Mg3Zr4 in No. 139, (001) slab, t_film = 16.9 Å
functional: HSEsol
density of states within about 0.2 eV of the Fermi level: 0.911 states/eV per atom

CsF2 in I4/mmm
functional: optB88-vdW
density of states within about 0.4 eV of the Fermi level: 0.601 states/eV per atom

Cu2B2S3Se in No. 5
functional: HSE06
calculated widest gap near the Fermi level: 2.559 eV
calculated gap between filled and empty levels: 2.559 eV

TiTaIr2 in No. 123
functional: PET-OMat-S (machine-learned potential)
shear modulus (Hill average): 93.59 GPa
Young's modulus (Hill average): 248.6 GPa
elastic constant C11: 400.2 GPa
elastic constant C12: 137.4 GPa
elastic constant C13: 183.5 GPa
elastic constant C33: 363.0 GPa

CoCrS2Br2 in No. 11
functional: r2SCAN+rVV10
energy of formation: -0.89 eV per atom

Sc12InAl3 in No. 123
functional: HSE06
density of states within about 0.4 eV of the Fermi level: 1.103 states/eV per atom

TaNi4Ga in C2/m
functional: r2SCAN
energy of formation: -0.28 eV per atom

LaScBi2O6 in R3, P substituting for O (site 2 of 2), 1 in 24
functional: HSE12
calculated gap between filled and empty levels: 1.646 eV
net spin moment of the cell: 1 μB
largest spin moment on one atom: 0.398 μB